DFT results

Crystal & Space group & Case & Functional & Remark & Result \\
\hline
NiZrSi$_2$ & P4/nmm & - & r2SCAN & the magnetic order is undecided & highest magnetic moment on any atom 0.42 μB; magnetization 0.00 T; absolute spin polarisation at the Fermi level 0.00 %; magnetic energy difference ΔE = E$_{other}$ − E$_{FM}$ (lowest-energy other order) -1 meV per magnetic atom \\
Co$_{15}$Zn$_8$LuS$_{32}$ & R3m & - & HSE06 & - & calculated energy gap 1.58 eV \\
(10-12) indium(III) borate surface & P6$_3$22 & - & r2SCAN & - & ionization potential (IP) 6.33 eV \\
Ca4V2O9 & P21/c & - & r2SCAN+U & - & shear modulus μ 27 GPa; E-modulus 72 GPa \\
Ag$_3$LiSe$_2$ & Pn-3m & - & r2SCAN+rVV10 & - & formation enthalpy -0.39 eV/atom \\
Hf$_2$Lu$_3$N$_4$ & P-3m1 & - & r2SCAN & - & net magnetic moment μ 0.00 μ_B/atom \\
Mo$_2$Mg$_2$C & P-3m1 & - & r2SCAN-L & - & net magnetic moment μ 0.00 μ_B/atom \\
PtBiSe & P2$_1$3 & - & r2SCAN & - & bulk modulus B$_0$ 101 GPa \\
Mg$_{11}$TlSe$_4$S$_8$ & P1 & - & r2SCANh & - & formation enthalpy -1.47 eV/atom \\
Ti$_5$Cu$_2$O$_{11}$ & C2/m & - & r2SCAN+U & - & net magnetic moment μ 0.00 μ_B/atom \\
HfY$_2$S$_5$ & Pnma & - & r2SCAN+rVV10 & - & volumetric mass density 5.35 g cm⁻³; energy relative to the most stable decomposition products -13 meV/atom; energy of cohesion 6.05 eV/atom \\
TaIrAu & Pnma & (010) surface & r2SCAN & - & surface energy σ 2.31 J/m2 \\
ThY$_7$N$_8$ & P4$_3$32 & - & r2SCAN & - & volumetric mass density 6.67 g cm⁻³; energy relative to the most stable decomposition products 0 meV/atom; energy of cohesion 6.51 eV/atom; N(E$_F$) 0.12 per eV per atom \\
Tc$_2$Si & I4/mmm & - & r2SCAN & - & bulk modulus B$_0$ 298 GPa \\
RbSrLa(PO4)2 & P64 & - & PBEsol & - & shear modulus μ 42 GPa; E-modulus 109 GPa \\
ilmenite sodium metabismuthate & R-3 & - & the study of doping limits (r2SCAN, against HSE06's band edges) & - & p-type doping limit above the VBM 2.00 eV; E$_{CBM}$ − E$_{pin}$ for n-type doping -1.53 eV \\